1. AlMo5Ni6 (Immm, #71): DFT-r2SCAN enthalpy of formation -0.02 eV atom⁻¹
2. CaMnF6 (P312): revPBE0 maximum spin magnetic moment on a single atom 2.890 μB, ΔE relative to R-3 24.31 meV/atom